| compound | system | method | remark | result |
|---|---|---|---|---|
| indium zinc oxide (amorphous, 1 In per 1 Zn) | O atom (bonded to 3 In and 1 Zn at 2.04 to 2.15 Å), pristine structure from quench run 1 | LAK on r2SCAN geometries | such values missed their lab check; a learned potential made the glass | ¹⁷O quadrupole coupling constant (C_Q) 0.92 MHz |
| amorphous InGaZnO4 of low density (4.75 g/cm³) | O atom (bonded to 2 Ga and 1 Zn at 1.81 to 1.98 Å), defect-free, quenched sample 4 | r2SCAN with semicore states | such values missed their lab check; a learned potential made the glass | ¹⁷O quadrupole coupling constant (C_Q) 4.27 MHz |
| indium gallium oxide (amorphous, 1 In per 1 Ga) | O atom (bonded to 1 In and 2 Ga at 1.84 to 2.17 Å), pristine structure from quench run 3 | r2SCAN with semicore states | such values missed their lab check; a learned potential made the glass | ¹⁷O quadrupole coupling constant (C_Q) 4.37 MHz |
| amorphous In-Ga-Zn-O (In:Ga:Zn = 4:1:1) | O atom (bonded to 2 In and 2 Ga; 3.82 Å from the defect) at interstitial H (charge -1; as H on metal; nearest metals In at 1.9 Å, In at 2.2 Å, In at 2.5 Å, In at 2.6 Å and Zn at 3.2 Å) | HSE06 on r2SCAN geometries | such values missed their lab check; a learned potential made the glass; usually not the lowest form at this charge; includes a lasting rearrangement of the glass | ¹⁷O quadrupole coupling constant (C_Q) -2.39 MHz |
| indium zinc oxide (amorphous, 1 In per 3 Zn) | O atom (bonded to 1 In and 3 Zn; 3.05 Å from the defect) at an O vacancy (charge +2; the missing O was bonded to 1 In and 3 Zn; nearest metals Zn at 1.9 Å, In at 2.6 Å, Zn at 2.7 Å, Zn at 2.7 Å and Zn at 3.1 Å) | r²SCAN | such values missed their lab check; a learned potential made the glass | ¹⁷O quadrupole coupling constant (C_Q) -2.14 MHz; η_Q 0.57 |
| indium zinc oxide (amorphous, 1 In per 5 Zn) | O atom (bonded to 2 In and 3 Zn; to 1 In and 3 Zn without the defect; 2.94 Å from the defect) at an O vacancy (charge 0; the missing O was bonded to 3 In; nearest metals In at 1.8 Å, In at 1.9 Å, In at 2.3 Å, Zn at 3.1 Å and Zn at 3.2 Å) | LAK on r2SCAN geometries | such values missed their lab check; a learned potential made the glass | ¹⁷O quadrupole coupling constant (C_Q) 2.07 MHz |
| amorphous In-Ga-Zn-O (In:Ga:Zn = 4:2:3) | O atom (bonded to 2 In and 1 Zn at 1.88 to 2.14 Å), pristine structure from quench run 5 | r2SCAN with semicore states | such values missed their lab check; a learned potential made the glass | ¹⁷O quadrupole coupling constant (C_Q) 4.90 MHz |
| indium zinc oxide (amorphous, 1 In per 2 Zn) | O atom (bonded to 1 In and 3 Zn; 3.18 Å from the defect) at an O vacancy holding two H (charge +2; as one H on metal and a hydroxyl; the missing O was bonded to 2 In and 2 Zn; nearest metals Zn at 1.9 Å, In at 2.0 Å, In at 2.3 Å, Zn at 3.0 Å and Zn at 3.5 Å) | r²SCAN | such values missed their lab check; a learned potential made the glass | ¹⁷O quadrupole coupling constant (C_Q) 2.02 MHz; η_Q 0.45 |
| amorphous In-Ga-Zn-O (In:Ga:Zn = 2:1:2) | O atom (bonded to 1 In, 1 Ga and 2 Zn; 2.85 Å from the defect) at interstitial H (charge +1; as a hydroxyl; nearest metals Zn at 2.4 Å, In at 2.5 Å, Ga at 2.5 Å, Ga at 2.5 Å and Zn at 2.6 Å) | r²SCAN | such values missed their lab check; a learned potential made the glass; the sign means little, as η is near 1 | ¹⁷O quadrupole coupling constant (C_Q) -2.62 MHz; η_Q 0.91 |
| amorphous In-Ga-Zn-O (In:Ga:Zn = 3:1:1) | O atom (bonded to 2 In and 1 Zn at 1.94 to 2.18 Å), pristine structure from quench run 2 | HSE06 on r2SCAN geometries | such values missed their lab check; a learned potential made the glass | ¹⁷O quadrupole coupling constant (C_Q) 4.97 MHz |
| amorphous In-Ga-Zn-O (In:Ga:Zn = 2:1:3) | O atom (bonded to 3 In and 1 Zn at 2.01 to 2.23 Å), pristine structure from quench run 1 | r²SCAN | such values missed their lab check; a learned potential made the glass | ¹⁷O quadrupole coupling constant (C_Q) -1.01 MHz; η_Q 0.62 |
| amorphous In-Ga-Zn oxide (In:Ga:Zn = 1:2:1) | O atom (bonded to 2 In and 2 Zn; 2.94 Å from the defect) at an O vacancy (charge 0; the missing O was bonded to 2 Ga and 1 Zn; nearest metals Ga at 1.5 Å, Ga at 1.6 Å, Zn at 2.1 Å, Zn at 3.4 Å and Ga at 3.5 Å) | r²SCAN | such values missed their lab check; a learned potential made the glass | ¹⁷O quadrupole coupling constant (C_Q) 2.09 MHz; η_Q 0.30 |
| amorphous In-Ga-Zn-O (In:Ga:Zn = 2:2:1) | O atom (bonded to 1 Ga and 2 Zn at 1.82 to 1.97 Å), pristine structure from quench run 6 | r²SCAN | such values missed their lab check; a learned potential made the glass | ¹⁷O quadrupole coupling constant (C_Q) 4.42 MHz; η_Q 0.54 |
| indium gallium oxide (amorphous, 3 In per 1 Ga) | O atom (neighbours Ga at 1.86 Å (which has 4 O), In at 2.13 Å (5 O), In at 2.21 Å (5 O); 2.43 Å from the defect) at an O vacancy (charge +2; the missing O was bonded to 3 In and 1 Ga; nearest metals In at 2.2 Å, Ga at 2.3 Å, In at 2.3 Å, In at 2.8 Å and Ga at 3.1 Å) | LAK on r2SCAN geometries | such values missed their lab check; a learned potential made the glass; the sign means little, as η is near 1 | ¹⁷O quadrupole coupling constant (C_Q) -4.34 MHz; η_Q 0.91 |
| amorphous In-Ga-Zn-O (In:Ga:Zn = 10:1:1) | O atom (bonded to 3 In and 1 Zn; 3.20 Å from the defect) at interstitial H (charge -1; as a hydroxyl; nearest metals In at 2.6 Å, Zn at 2.6 Å, In at 2.7 Å, In at 2.8 Å and Zn at 2.9 Å) | LAK on r2SCAN geometries | such values missed their lab check; a learned potential made the glass; it may ionize in a larger cell; metals trap two of the electrons, and in HSE06 such forms are almost never as stable as charge +1 | ¹⁷O quadrupole coupling constant (C_Q) 3.15 MHz |
| indium zinc oxide (amorphous, 5 In per 1 Zn) | O atom (bonded to 4 In at 2.17 to 2.29 Å), pristine structure from quench run 2 | r2SCAN with semicore states | such values missed their lab check; a learned potential made the glass | ¹⁷O quadrupole coupling constant (C_Q) 2.70 MHz |
| amorphous In-Ga-Zn-O (In:Ga:Zn = 3:1:2) | O atom (bonded to 3 In; 2.93 Å from the defect) at an O vacancy (charge 0; the missing O was bonded to 3 In and 1 Zn; nearest metals Zn at 1.6 Å, In at 1.9 Å, In at 2.5 Å, In at 2.9 Å and In at 3.1 Å) | HSE06 on r2SCAN geometries | such values missed their lab check; a learned potential made the glass; it may ionize in a larger cell | ¹⁷O quadrupole coupling constant (C_Q) 5.83 MHz |
| non-crystalline In2O3 | O atom (bonded to 4 In; 3.15 Å from the defect) at an O vacancy holding two H (charge 0; as two H on metals; the missing O was bonded to 4 In; nearest metals In at 2.0 Å, In at 2.1 Å, In at 2.9 Å, In at 3.2 Å and In at 3.6 Å) | r²SCAN | such values missed their lab check; a learned potential made the glass; the structure isn't a minimum in HSE06 | ¹⁷O quadrupole coupling constant (C_Q) -1.45 MHz; η_Q 0.29 |
| amorphous In-Ga-Zn oxide (In:Ga:Zn = 1:3:6) | O atom (bonded to 1 Ga and 2 Zn; 3.27 Å from the defect) at an O vacancy (charge 0; the missing O was bonded to 1 Ga and 2 Zn; nearest metals Ga at 1.5 Å, Zn at 1.6 Å, Zn at 2.6 Å, Ga at 2.9 Å and Zn at 3.7 Å) | HSE06 on r2SCAN geometries | such values missed their lab check; a learned potential made the glass; includes a lasting rearrangement of the glass | ¹⁷O quadrupole coupling constant (C_Q) 3.94 MHz |
| amorphous In-Ga-Zn-O (In:Ga:Zn = 1:3:2) | O atom (bonded to 2 In, 1 Ga and 1 Zn; to 2 In and 1 Ga without the defect; 2.58 Å from the defect) at interstitial H (charge -1; as H on metal; nearest metals Zn at 1.6 Å, Ga at 2.2 Å, Zn at 2.7 Å, Ga at 2.9 Å and In at 3.0 Å) | HSE06 on r2SCAN geometries | such values missed their lab check; a learned potential made the glass; usually not the lowest form at this charge | ¹⁷O quadrupole coupling constant (C_Q) 3.13 MHz |
| amorphous In-Ga oxide (In:Ga = 1:2) | O atom (bonded to 1 In and 2 Ga; 3.27 Å from the defect) at interstitial H (charge -1; as H on metal; nearest metals Ga at 1.5 Å, Ga at 2.2 Å, Ga at 2.8 Å, Ga at 3.1 Å and Ga at 3.7 Å) | HSE06 on r2SCAN geometries | such values missed their lab check; a learned potential made the glass; usually not the lowest form at this charge; includes a lasting rearrangement of the glass | ¹⁷O quadrupole coupling constant (C_Q) -5.72 MHz |
| amorphous In-Ga-Zn-O (In:Ga:Zn = 2:3:1) | O atom (bonded to 2 In and 2 Ga; 2.82 Å from the defect) at interstitial H (charge -1; as a hydroxyl; nearest metals Ga at 2.4 Å, In at 2.6 Å, Ga at 2.6 Å, In at 3.0 Å and Zn at 3.1 Å) | LAK on r2SCAN geometries | such values missed their lab check; a learned potential made the glass; metals trap two of the electrons, and in HSE06 such forms are almost never as stable as charge +1 | ¹⁷O quadrupole coupling constant (C_Q) 2.88 MHz |
| amorphous In-Ga-Zn-O (In:Ga:Zn = 2:1:1) | O atom (bonded to 1 In, 1 Ga and 1 Zn; 1.60 Å from the defect) at interstitial H (charge +1; as a hydroxyl; nearest metals Zn at 2.2 Å, Ga at 2.4 Å, Zn at 2.4 Å, In at 2.6 Å and In at 2.8 Å) | LAK on r2SCAN geometries | such values missed their lab check; a learned potential made the glass | ¹⁷O quadrupole coupling constant (C_Q) 3.12 MHz |
| amorphous In-Ga-Zn-O (In:Ga:Zn = 5:1:3) | O atom (neighbours In at 2.06 Å (which has 6 O), In at 2.08 Å (5 O), In at 2.09 Å (5 O), In at 2.46 Å (6 O); 3.97 Å from the defect) at interstitial H (charge -1; as H on metal; nearest metals In at 1.8 Å, In at 2.1 Å, Zn at 2.3 Å, In at 3.2 Å and In at 3.3 Å) | r²SCAN | such values missed their lab check; a learned potential made the glass; usually not the lowest form at this charge; includes a lasting rearrangement of the glass | ¹⁷O quadrupole coupling constant (C_Q) 3.55 MHz; η_Q 0.32 |